{"formula": "Cs₃Ag₄C₁₆Cl₇", "sg": "Pm", "xc": "a learned potential, harmonic, on a structure that the potential relaxed and DFT didn't", "minimum optical mode frequency at Γ from a machine-learning force field (MLFF, imaginary modes negative) [cm^-1]": 8, "ML-potential frequency of the top Gamma-point phonon excluding the LO shift [cm^-1]": 1573, "MLIP-predicted frequency of the softest cell-doubling mode (negative for an unstable mode) [cm^-1]": 3, "most negative phonon frequency (MLIP, 0 if no imaginary modes) [cm^-1]": 0, "maximum phonon frequency (machine-learning potential) [cm^-1]": 1620, "mean phonon frequency ⟨ω⟩ (MLIP) [cm^-1]": 544}
{"formula": "MoCoSi", "sg": "Cmcm", "xc": "r2SCAN meta-GGA", "mass density [g cm⁻³]": 8.45, "energy relative to the most stable decomposition products [meV per atom]": -66, "atomisation energy per atom [eV atom⁻¹]": 5.43, "DOS at EF [per eV per atom]": 0.62}
{"formula": "Rb2Mo2OBr6", "sg": "I4/mmm", "xc": "r²SCAN+U+rVV10", "enthalpy of formation [eV atom⁻¹]": -1.27}
{"formula": "AgBaOBr", "sg": "Pmma", "xc": "DFT (PBE)", "enthalpy of formation [eV atom⁻¹]": -1.52}
{"formula": "CrH₂", "sg": "Pnma", "xc": "r2SCAN meta-GGA", "enthalpy of formation [eV atom⁻¹]": 0.06}
{"formula": "USbSe", "sg": "P4/nmm", "xc": "r²SCAN+rVV10", "enthalpy of formation [eV atom⁻¹]": -1.19}
{"formula": "MnO₃Cl", "sg": "Cmc2₁", "xc": "DFT (PBE)", "mass density [g cm⁻³]": 1.94, "energy relative to the most stable decomposition products [meV per atom]": 14, "atomisation energy per atom [eV atom⁻¹]": 3.93}
{"formula": "Ni₅Ga₃Ge₂", "sg": "Cmcm", "xc": "r2SCAN meta-GGA", "enthalpy of formation [eV atom⁻¹]": -0.34}
{"formula": "In₂Hf₃O₉", "sg": "C2", "xc": "r²SCAN+U", "volume [Å³/atom]": 11.9}
{"formula": "Li₂SrCaH₆", "sg": "R32", "xc": "r2SCAN meta-GGA", "ion-clamped dielectric constant (r²SCAN)": 4.41}
{"formula": "K4Au3", "sg": "I-43d", "xc": "DFT (PBE)", "enthalpy of formation [eV atom⁻¹]": -0.26}
{"formula": "Y3Bi5Se12", "sg": "R3m", "xc": "r²SCAN+rVV10", "mass density [g cm⁻³]": 6.51, "energy relative to the most stable decomposition products [meV per atom]": 26, "atomisation energy per atom [eV atom⁻¹]": 3.98}